formula, symmetry, theory, remark, result, observed
Au(111) on PbI2(0001) [4H polytype], -, r2SCAN+rVV10, -, shortest distance across the interface 3.13 Å; interface dipole potential 0.849 eV, -
IrOsEr2, P4/mmm, r²SCAN, -, volume per atom 19.0 A^3/atom, -
cubic CdS(111)A/Bi2Te2S(0001) junction, -, r2SCAN+rVV10 with HSE06 band edges, -, hole barrier from the film into the substrate -0.123 eV; electron barrier from the substrate into the film 1.75 eV, -
AlGaAs2(001) [zincblende (100)]/Cu3VSe4(100) junction, -, r2SCAN+rVV10 with HSE06 band edges, -, hole barrier from the film into the substrate 0.694 eV; electron barrier from the substrate into the film 0.748 eV, -
Pd7Se4(010)/CaS(100), -, r2SCAN+rVV10 with HSE06 band edges, this method failed a lab check: a barrier's change between two metals on one substrate, barrier height Φ_Bn 1.65 eV; barrier height Φ_Bp 1.74 eV, -
CaSi on Cd2SeTe(110), -, r2SCAN with HSE06 band edges, this method failed a lab check: a barrier's change between two contacts on one III–V crystal; this method failed a lab check: a barrier's change between two nitrides or other such compounds on Si or Ge, barrier height Φ_Bn -0.613 eV; barrier height Φ_Bp 1.71 eV, -
1L-PtO2/1L-TeO2, -, r2SCAN+rVV10 with HSE06 band edges, this method failed a lab check: barrier for holes, hole barrier from the bottom layer into the top layer 1.52 eV, -
SnS2(0001) on Bi2Se3(0001), -, r2SCAN+rVV10, -, work of separation (WoS) 0.225 J m⁻²; shortest distance across the interface 3.47 Å; interface dipole potential 0.0113 eV, -
"LiF(100)/Ar(100) junction, fit 2", -, r2SCAN+rVV10 with HSE06 band edges, -, hole barrier from the film into the substrate 1.58 eV; electron barrier from the substrate into the film 3.02 eV, -
KrF2(112)/AlO2H(100) junction, -, r2SCAN+rVV10 with HSE06 band edges, -, hole barrier from the film into the substrate -2.59 eV; electron barrier from the substrate into the film -5.80 eV, -
ZrN(100)/monolayer PbI2 contact, -, r2SCAN+rVV10 with HSE06 band edges, "the sheet didn't stay whole; this method failed a lab check: a barrier's change between two contacts, against spectra", barrier height Φ_Bp 1.28 eV, -
cubic GaN(100)/Sc2O3(100) junction, -, r2SCAN+rVV10 with HSE06 band edges, -, hole barrier from the film into the substrate 1.88 eV; electron barrier from the substrate into the film -0.805 eV, "the interface of GaN with Sc2O3: valence band offset = 0.4 eV (GaN's edge is the higher, plasma-enhanced MBE film, XPS), conduction band offset = 2.1 eV (Sc2O3's edge is the higher, plasma-enhanced MBE film, XPS)"
GaN with an a-Si0.8Sr0.2O1.8 overlayer, -, r2SCAN with hybrid band edges, a learned potential made the glass, hole barrier from the semiconductor into the insulator 1.84 eV, -
Hf2ScBiO8, P2, r²SCAN, -, ion-clamped dielectric constant (r²SCAN) 4.92, -
Zr3LiO, Pm-3m, r²SCAN, -, volume per atom 17.7 A^3/atom, -
CaO(100) on CdTe(100), -, r2SCAN+rVV10, -, work of separation (WoS) 0.596 J m⁻²; shortest distance across the interface 2.26 Å; interface dipole potential -1.81 eV, -